First-principles data

[r2SCAN+rVV10] C45H27EuO6 (P1): electronic density of states at the Fermi level N(EF) = 0.13 per eV per atom
[r2SCAN] GdTcRhSi2 (I-4m2): electronic density of states at the Fermi level N(EF) = 0.52 per eV per atom
[r2SCAN] LaY2Cu (P4mm): electronic density of states at the Fermi level N(EF) = 0.87 per eV per atom
[r2SCAN] Ni2PtSi (I4/mcm): electronic density of states at the Fermi level N(EF) = 0.27 per eV per atom
[r2SCAN+U] AgMn3(CO3)4 (R32): electronic density of states at the Fermi level N(EF) = 0.27 per eV per atom
[r2SCAN] nickel zinc boride Ni6Zn2B (Fm-3m): electronic density of states at the Fermi level N(EF) = 0.84 per eV per atom
[r2SCAN] La-Co-Ga compound La2CoGa (P21/m): electronic density of states at the Fermi level N(EF) = 0.89 per eV per atom
[r2SCAN+rVV10] La4AsTeSe2 (P2/m): electronic density of states at the Fermi level N(EF) = 0.46 per eV per atom